Ba3HfNb4O15 (space group P4bm) / r²SCAN / E_form: -3.22 eV atom⁻¹
hexagonal CsPd₃S₄ (space group P6/mmm) / r²SCAN / E_form: -0.60 eV atom⁻¹